DFT (r2SCAN) run on coesite (SiO2) in C2/c, +1% biaxial strain in the (010) plane, other dimensions held finished: average nearest-neighbor distance = 1.615 angstrom, shortest Si–X distance (X in the first shell) = 1.605 angstrom, distance from Si to its farthest first-shell neighbor = 1.625 angstrom
DFT (PBEsol) run on potassium metagallate in P63/mmc finished: formation energy from the elements = -1.80 eV/atom
DFT (r2SCAN) run on Ta3MoN4 in P-6m2 finished: intrinsic resistivity at 300 K = 32.7 μΩ·cm
DFT (PBEsol) run on TaAl in Cmmm finished: intrinsic resistivity at 300 K = 9.4 μΩ·cm [measured: TaAl (phase not stated): resistivity = 27 μΩ cm]
DFT (PBEsol) run on Ti3VSi2 in Cmmm finished: intrinsic resistivity at 300 K = 46.0 μΩ·cm
DFT (PBEsol) run on HgAl2Se2 in C2/m finished: ω_max(Γ) of the simulation cell = 455.4 cm⁻¹
SevenNet-0 (machine-learned potential) run on SrAu2In in R-3m finished: K0 = 49 GPa
DFT (PBEsol) run on Zr2Cd in P63/mmc, on the lattice of Zr2In finished: out-of-plane (c-axis) ρλ product = 9.114 10⁻¹⁶ Ω m²